Computed values

According to GFN1-xTB (tight binding), B1 SiC (+3% biaxial strain in the (001) plane) has a lowest optical phonon at the zone centre (negative if imaginary) of -133.1 cm⁻¹.